Crystal & Space group & Theory & Cell volume per atom [Å3/atom] \\
\hline
Sb$_2$STe$_2$ & R3m & PET-OMAD-S+D3(BJ) (machine-learned potential) & 27.0 \\
Zr$_3$TiO$_6$Se$_2$ & Pm & MACE-MPA-0+D3(BJ) (machine-learned potential) & 15.1 \\